DFT results

r2SCAN ΔSCF on r2SCAN+rVV10 geometries predicts that a surface Rh atom (bonded to 9 Rh, and to N of the adsorbate; 0.1 Å above the adsorbate-free surface's top heavy atom; one of 2 alike) beside the adsorbed product of the step NH2* → NH* + H* (earlier: NH2 is adsorbed alone) on bare Rh(111) slab (surface coverage 1.01 nm⁻²) (remark: the product may have lower forms) has a Rh 3d5/2 core-level binding energy (CLBE, Fermi-level reference, aligned to one measured peak) of 307.18 eV, a Rh 3d5/2 BE shift from the substrate signal of -0.04 eV, a Rh 3d5/2 initial-state shift vs. the substrate line of -0.18 eV and a core-hole screening contribution to the Rh 3d5/2 BE shift relative to the substrate signal of 0.14 eV.